Formula; Case; Functional; Remark; Base-10 logarithm of the reaction rate in s⁻¹ per unoccupied site, starting from the gaseous reactant at 1 Torr and 25 °C; Base-10 logarithm of the reaction rate in s⁻¹ per unoccupied site, starting from the gaseous reactant at 1 Torr and 250 °C; Base-10 logarithm of the reaction rate in s⁻¹ per unoccupied site, starting from the gaseous reactant at 1 Torr and 600 °C; log10 of the rate constant in s⁻¹ for passage from the adsorbed state through the TS at 25 °C; log10 of the rate constant in s⁻¹ for passage from the adsorbed state through the TS at 250 °C; log10 of the rate constant in s⁻¹ for passage from the adsorbed state through the TS at 600 °C
H-covered Si(110) with one adatom bound to each topmost Si; etch step I2(g) → I (on a further Si) + I (on a further Si), with the surface's Si-Si parted, and Si-H formed (the first reaction of I2 near the Si-Si back bond of (*Si)(*SiH)2SiI), cell area 1.25 nm²; transition-state theory on HSE06-D3(BJ)//r2SCAN+rVV10; "r2SCAN+rVV10 missed its lab check on barriers; a lower path may exist; another bond may react more easily"; -13.7; -7.2; -3.6; -11.6; -1.4; 3.9